First-principles data

| Crystal | Symmetry | System | Method | Remark | Surface energy σ [J m-2] |
|---|---|---|---|---|---|
| LiCuFeSnS4 | Pc | (210) surface | r2SCAN meta-GGA | may be polar | 0.5 |
| Li2BeF4 | Cmcm | (110) surface | r2SCAN meta-GGA | - | 0.4 |
| Li₁₀Au₃Zn₄GaAl₂As₁₀ | C2 | (101)-oriented surface | r2SCAN meta-GGA | - | 0.5 |
| HfCu₄Si₂ | P4₂/mnm | (210)-oriented surface | r2SCAN meta-GGA | - | 1.9 |
| Li₃La₅Ti₆Nb₂O₂₆ | P2 | (001)-oriented surface | r2SCAN meta-GGA | - | 0.7 |
| TiRu₄Si₃ | I4₁/amd | (112)-oriented surface | r2SCAN meta-GGA | - | 2.3 |
| magnesium antimonide (Mg₃Sb₂) | Fdd2 | (010)-oriented surface | r2SCAN meta-GGA | - | 0.4 |
| LaNiC | P4₂/mmc | (113)-oriented surface, spin-unpolarized | r2SCAN meta-GGA | - | 1.5 |